Simulation summary

Within rVV10, a nanosheet of monoclinic Al3B5N5P3 (Cm) (2 layers) (remark: doubtful: the cell may not be fully relaxed) is found to have a theoretical Eg of 0.9 eV.

trigonal Sr5Ta2Sb2O15 (P3m1) was studied in DFT (LDA) (remark: doubtful: it includes the strain energy of another functional's geometry), where its mixing energy relative to Sr5Ta4O15 and Sr5Sb4O15 in the P-3m1 structure equals -15.07 meV per atom.